Calculations on missing oxygen atom in amorphous In-Ga-Zn oxide with In, Ga and Zn in the atomic ratio 4:1:1 with HSE06 hybrid DFT (remark: a learned potential made the glass; not checked against measurements) yield a standard deviation over samples of the long-range migration barrier from the deepest site (charge +2) of 0.24 eV. Calculations on missing oxygen atom in amorphous In-Ga-Zn oxide with In, Ga and Zn in the atomic ratio 2:1:2 with HSE06 hybrid DFT (remark: a learned potential made the glass; not checked against measurements) yield a standard deviation over samples of the long-range migration barrier from the deepest site (charge +2) of 0.13 eV.